Compound, Symmetry, lab value, Method, Remark, Formation energy from the elements [eV atom⁻¹]
ordered Zr₀.₅Ti₀.₅PtSi, "P-4m2, no. 115", -, r2SCAN+D3(BJ), -, -1.08
C1 Nb1 Sn1 V1, "P-3m1, no. 164", -, rev-vdW-DF2, doubtful: it includes the strain energy of another functional's geometry, -0.37
Bi1 S4 Sb3 Te2, "Cm, no. 8", -, optPBE-vdW, -, -0.32
CaHfCu4Al2, P-6m2, -, r2SCAN, -, -0.28
F6 Li1 Ru1, "R-3, no. 148", -, PBEsol, -, -2.10
Ba2 Ni3, "P-3m1, no. 164", -, LAK, doubtful: it includes the strain energy of another functional's geometry, 0.08
F4 K1 Mg1 Tl1, "I4mm, no. 107", -, RPA@r2SCAN, -, -3.02
SrCa3Au2Sb2, P-4m2, -, PBEsol, -, -0.90
Ba3 In4 O9, "R32, no. 155", -, SevenNet-l3i5 (machine-learned potential), -, -1.96
ordered MnAlSi₀.₅Ge₀.₅, "Imma, no. 74", -, LDA, doubtful: it includes the strain energy of another functional's geometry, -0.22
beta-CuCNS, "R3m, no. 160", -, RPA@r2SCAN, -, 0.13
Ca4CuAu3Ga2, Cm, -, PBEsol, -, -0.60
ordered PbS₀.₂Se₀.₄Te₀.₄, "I4mm, no. 107", -, TM, -, -0.46
Y5Mg, P-6m2, -, HSE06, -, 0.03
ordered GeS₀.₅Se₀.₅, "I-42d, no. 122", -, r2SCAN+rVV10, -, 0.10
Si6 Ta2 V1, "C222, no. 21", -, PET-OMat-S (machine-learned potential), -, -0.46
Si2 Ta2 Ti1, "P4/mbm, no. 127", -, PET-MAD-S 1.6 (machine-learned potential), -, -0.72
AgAuAl2S4, I-4, -, PET-MAD-S 1.6+D3(BJ) (machine-learned potential), -, -0.86
Ag1 In3 Ir1 Ti3, "P-6, no. 174", -, PET-MAD-S 1.6 (machine-learned potential), -, -0.38
NaK3S2, P-4m2, -, LDA, doubtful: it includes the strain energy of another functional's geometry, -1.13
ScIrGa, P-6m2, -, PET-MAD-S 1.6 (machine-learned potential), -, -0.87
Hf3 S5 Se1, "R3, no. 146", -, rev-vdW-DF2, doubtful: it includes the strain energy of another functional's geometry, -1.67
Hf1 Se4 Sn2 Te2, "C2/m, no. 12", -, rVV10, -, -0.54
molybdenum trichloride, "R-3c, no. 167", MoCl3 (phase not stated): formation enthalpy = -94 kcal/mol, RPA@r2SCAN, not the ground state, -0.93
RbNaGe2H6, Pm, -, LDA, -, -0.23
MoSn2, I4/mcm, -, HSE06, -, 0.01
ordered Hf₂Ge₀.₅Si₀.₅, "I422, no. 97", -, HSE06, -, -0.77
Co4 Mg3 Si4, "I-43m, no. 217", -, MS2, -, -0.23
Fe4 Ga3, "I4/mmm, no. 139", -, r2SCAN, -, -0.05
ordered In₀.₂Ga₀.₈As, "R3m, no. 160", -, r2SCAN, -, -0.43
As1 B4 P2 Sb1, "P3m1, no. 156", -, r2SCAN, -, -0.06
K2 O6 Sn1 Ta1, "Fm-3m, no. 225", -, SevenNet-l3i5 (machine-learned potential), -, -2.03